First-principles data

Within HSE06, intermetallic Cr3MnAl2 in P4mm is found to have a theoretical E_gap of 0.00 eV.

intermetallic Ta3IrGa5 in P-62m was studied in LDA, where its theoretical E_gap equals 0.00 eV.